Computed values

Compound & Space group & Method & Shortest Ru–O distance [angstrom] & Shortest Ca–O distance [angstrom] \\
\hline
Ca6RuO8 & Fm-3m & r2SCAN meta-GGA & 2.06 & 2.36 \\